First-principles data

## triclinic Cs3P2Br4Cl5 (space group P1)
rSCAN results
remark: doubtful: it includes the strain energy of another functional's geometry
enthalpy of mixing ΔH_mix from the P-3m1 end members Cs3P2Cl9 and Cs3P2Br9: 4.423 meV atom⁻¹